When a surface W atom (bonded to 10 W, and to I of the adsorbate; level with the adsorbate-free surface's top heavy atom; one of 2 alike) beside reacted HI (split into I (on W) and H (on W)) on bare (110)-oriented tungsten surface (adsorption density 0.88 nm⁻²) is calculated with r2SCAN ΔSCF on r2SCAN+rVV10 geometries (remark: its lab check passed, but had no case like this; other products may be lower), the core-level W 4f7/2 binding energy (from the Fermi level, calibrated to one measured line) is 31.17 eV, the core-level W 4f7/2 binding-energy shift (relative to the substrate's own line) is -0.23 eV, the initial-state part of the W 4f7/2 shift (relative to the substrate's own line) is -0.03 eV and the final-state (screening) part of the W 4f7/2 shift (relative to the substrate's own line) is -0.20 eV.
We ran r2SCAN ΔSCF on r2SCAN+rVV10 geometries on a W atom (bonded to 6 Cl, and to O of the surface) of intact adsorbed WCl6 on hydroxyl-covered monoclinic HfO2(-111) with OH densities of 2.3 nm⁻² (terminal) and 2.3 nm⁻² (bridging) (adsorption density 0.76 nm⁻²) (remark: its lab check passed, but had no case like this; its calibration, in a metal, may not carry over; at best metastable, as a reacted form is lower; a bond of the surface opens; less sure, as electrons probably drifted into a level that the hole pulls down; less sure for a transition metal in a compound) and found that its core-level W 4f7/2 binding energy (from the vacuum level of the adsorbate-free surface, calibrated to one measured line) is 41.06 eV.
When a W atom (bonded to 4 N, and to 2 Si of the surface) of intact adsorbed W(NtBu)2(NMe2)2 on clean C54-TiSi2(001) (adsorption density 0.64 nm⁻²) is calculated with RPBE ΔSCF on r2SCAN+rVV10 geometries (remark: its lab check passed, but had no case like this; the thin slab distorts; the surface is metastable, as it has a lower form; partly dissociated, with a bond stretched by over 18%; its calibration, in a metal, may not carry over; a bond of the surface opens; less sure for a transition metal in a compound), the core-level W 4f7/2 binding energy (from the Fermi level, calibrated to one measured line) is 31.98 eV.